Computed values

| formula | space group | case | theory | remark | result |
|---|---|---|---|---|---|
| ZnSc2S4 | Fd-3m | Zn on Sc's site | r2SCAN with HSE06 band edges | - | number of unpaired spins in charge state +1 0.00; number of unpaired spins in charge state 0 1; number of unpaired spins in charge state -1 0.00 |
| quartz (SiO₂) | P3₂21 | Al-for-Si substitution neighboring the F interstitial | r2SCAN meta-GGA | Al_Si–F_i(0) can rearrange into a lower defect; Al_Si–F_i can rearrange into a lower defect | donor level (+/0) above E_v -0.19 eV; acceptor level (0/−) above E_v 1.37 eV |
| monoclinic MnPS₃ | C2/m | neutral S monovacancy, site 8j at 0.24 0.34 0.25, S-rich | r2SCAN+rVV10 | - | formation energy 1.5 eV |
| NdNi2Si2 | I4/mmm | (103) surface, ending in Ni over Si | r2SCAN meta-GGA | - | Ni surface-atom displacement along the outward normal, referenced to the slab center -0.34 Å |
| cubic In₆PtGe₂O₉ | Fm3̄m | antisite In on the Pt sublattice | r2SCAN with HSE06 band edges | - | number of unpaired spins in charge state +3 0.00; number of unpaired spins in charge state +2 1; number of unpaired spins in charge state +1 2; number of unpaired spins in charge state 0 1; number of unpaired spins in charge state -1 0.00 |
| SnTaO3 | C2 | C on O's site, site 4c at 0.14 0.03 0.33 | HSE06 hybrid DFT | - | double donor level (2+/+) above E_v 0.06 eV; double donor level (2+/+) below E_c 0.00 eV; donor level (+/0) above E_v 0.06 eV; donor level (+/0) below E_c 0.00 eV |
| monoclinic In₂HgCu₂S₅ | Cm | neutral S monovacancy, site 2a at 0.9 0 0.12, S-rich | r2SCAN meta-GGA | - | defect formation energy without geometry optimisation 2.78 eV; net moment change 0.0 Bohr magnetons |
| cubic MgBa₂TeO₆ | Fm3̄m | (111) surface plane, half a plane of Mg termination above BaO₃ | r2SCAN meta-GGA | - | computed surface gap 2.73 eV |
| orthorhombic CaB₄S₇ | Pmn2₁ | N-for-S substitution, site 4b at 0.24 0.84 0.51 | r2SCAN with HSE06 band edges | further charges may be stable | number of unpaired spins in charge state 0 1; number of unpaired spins in charge state -1 0.00 |
| ceria (CeO2) | Fm-3m | (331) surface, ending in O over Ce | r2SCAN meta-GGA | - | O surface-atom displacement along the outward normal, referenced to the slab center -0.06 Å |
| monoclinic Ti₂Sr₅N₆ | C2/c | N interstitial | HSE06 hybrid DFT | - | donor level (+/0) above E_v 0.62 eV; donor level (+/0) below E_c 1.97 eV; acceptor level (0/−) above E_v 1.67 eV; acceptor level (0/−) below E_c 0.92 eV; transition level (−/3−) above E_v 2.36 eV; transition level (−/3−) below E_c 0.23 eV |
| cinnabar-type HgSe | P3₂21 | F-for-Se substitution, in the growth that favours it most | r2SCAN+rVV10 with HSE06 band edges | - | defect formation energy at mid-gap 0.60 eV |